Ba3FeO8Si2 in C2/m, monoclinic, (010) face / DFT-r2SCAN / surface energy σ: 0.7 J/m2
InMg13Se7Te7 in R3, rhombohedral / HSEsol / theoretical bandgap: 0.9 eV
W2As3S4 in P312 / r²SCAN+rVV10 / density ρ: 6.07 g/cm³ / ΔE vs. competing phases: 23 meV per atom / E_coh: 4.84 eV per atom
F7HfNi in P2/c, monoclinic / r²SCAN+rVV10 / volume: 11 Å^3/atom
HgNi2Ti in Pmma, orthorhombic, (001) face, no spin / DFT-r2SCAN / workfunction: 4.6 eV
NiO3Pt in R-3, rhombohedral / r²SCAN+U / overpotential for water oxidation to O₂: 1.01 V / ΔG(OH* → O*): 2.24 eV / ΔG_OH*: 1.57 eV
Cs2RbYH6 in Fm-3m / r²SCAN+U, at the ground state's structure / estimated depth of the Ce³⁺ 5d level below the conduction band edge: 0.81 eV
O2RbY in P63/mmc, hexagonal / r²SCAN+rVV10 / magnetization M: 0.0 μB per atom